Computed values

Q: What does WC give for MoCrN in P4/nmm?
A: The density of states N(E) averaged over approximately EF ± 0.2 eV is 0.558 states/eV per atom.

Q: What does PBEsol give for CdSnSe2 in #123 (+1.2% strain applied along the [001] axis)?
A: The density of states N(E) averaged over approximately EF ± 0.2 eV is 0.209 states/eV per atom.

Q: What does PBEsol give for CoWHfSi2 in #119 (+1.5% (001) biaxial strain)?
A: The density of states N(E) averaged over approximately EF ± 0.2 eV is 0.925 states/eV per atom, the spin polarization near the Fermi level is -35.75 %, the largest on-site spin moment is 0.591 Bohr magnetons, the energy difference ΔE with respect to the unstrained lattice is 4.344 meV atom⁻¹ and the mean biaxial stress (tension positive) is 2.893 GPa.

Q: What does LDA give for ScBP2 in #164?
A: The density of states N(E) averaged over approximately EF ± 0.2 eV is 0.470 states/eV per atom.

Q: What does LDA give for Al2CoRu in #123 (-2.4% biaxial (001) strain at constant perpendicular cell length)?
A: The density of states N(E) averaged over approximately EF ± 0.2 eV is 0.535 states/eV per atom and the mean Fermi velocity ⟨vF⟩ is 4.079 10⁵ m/s.

Q: What does r2SCAN give for NiPtCo in #44 (+1.5% strain applied along the [100] axis)?
A: The density of states N(E) averaged over approximately EF ± 0.2 eV is 0.775 states/eV per atom, the mean Fermi velocity ⟨vF⟩ is 3.697 10⁵ m/s, the spin polarization near the Fermi level is -62.52 % and the largest on-site spin moment is 2.048 Bohr magnetons.

Task: estimate the PBEsol result for Mn4ZrCaSi4 in #12.
Answer: density of states N(E) averaged over approximately EF ± 0.2 eV 0.548 states/eV per atom, spin polarization near the Fermi level 8.61 % and largest on-site spin moment 1.890 Bohr magnetons

Q: What does r²SCAN+D3(BJ) give for SnSTe in #186 (constrained to the WSTe lattice)?
A: The density of states N(E) averaged over approximately EF ± 0.2 eV is 0.548 states/eV per atom.